First-principles data

When Cu(i)^0 in trigonal Zn3Se2Te [P3m1] (24-atom host supercell) is calculated with DD-r²SCANH, the computed E_gap (HOMO-LUMO) is 0.000 eV.
When the (101) surface of LaRu2P2 [I4/mmm] (11.3 Å film) is calculated with PET-OMat-S (machine-learned potential), the specific surface energy is 1.48 J/m^2.
When Zr substituting for Y in YAu4Zn3 [R-3m] (1 in 4) is calculated with DFT-r2SCAN, the substitutional energy is 1.14 eV.
When monoclinic ZrSn3Se8 [P2/m] is calculated with SOGGA (remark: doubtful: it includes the strain energy of another functional's geometry), the enthalpy of formation is -0.56 eV atom⁻¹.
We ran DFT-HSE06 on tetragonal MnFe2Pd4Ni5 [P4/mmm] and found that its enthalpy of formation is -0.29 eV atom⁻¹.
When cubic MgRh2 [Fd-3m] is calculated with LDA+SOC, the mean density of states in a window of roughly ±0.4 eV centred on EF is 1.053 states/eV per atom.
When the (0001) surface of MgNi6Ga8 [R-3] (9.6 Å film) is calculated with DFT-HSE06, the work function is 4.48 eV.
When Pd(Pt) in cubic Pt3Bi2Se2 [I2_13] (site fraction 1/12) is calculated with DFT-PBEsol, the substitutional energy is -0.25 eV.